[DFT-r2SCAN] trigonal NaMgSbCl₆ (P312): formation energy = -1.6 eV per atom
[rev-vdW-DF2] trigonal WNb₂S₂Te₄ (P3m1): formation energy = -0.5 eV per atom
[TPSS] trigonal K₂MoF₆ (P-3m1): formation energy = -2.7 eV per atom
[DFT-r2SCAN] trigonal CoAg₂CuSn₄ (P3m1): formation energy = 0.1 eV per atom
[DFT-r2SCAN] tetragonal TiVO₄ (I-4m2): formation energy = -3.0 eV per atom
[MACE-MPA-0 (machine-learned potential)] monoclinic Sr₂CaHf₃O₉ (Pm): formation energy = -3.6 eV per atom
[DFT-r2SCAN] Li2Ni3As (R-3m): formation energy = -0.3 eV per atom
[PBEsol+D3(BJ)] tetragonal CaAuZn₂Ga (I4mm): formation energy = -0.4 eV per atom
[DFT-PBEsol] tetragonal NbPd₂Al (P4/mmm): formation energy = -0.6 eV per atom
[rMS-RPBEl] AgPd4Sn (F-43m): formation energy = -0.1 eV per atom
[SCAN] tetragonal NbRu₂Ni (P4/mmm) (remark: doubtful: it includes the strain energy of another functional's geometry): formation energy = -0.2 eV per atom
[SevenNet-0 (machine-learned potential)] orthorhombic Ti₃Cu₂NiGa₂Al (Amm2): formation energy = -0.4 eV per atom
[DFT (LDA)] tetragonal HfTiNbPb (P4mm): formation energy = -0.1 eV per atom
[DFT-HSE06] orthorhombic InYSe₂ (Cmme) (remark: doubtful: it includes the strain energy of another functional's geometry): formation energy = -1.3 eV per atom
[SevenNet-l3i5 (machine-learned potential)] NbIrCo (P63/mmc): formation energy = -0.4 eV per atom
[DFT-PBEsol] orthorhombic Ir₂PtNi (Pmm2): formation energy = 0.0 eV per atom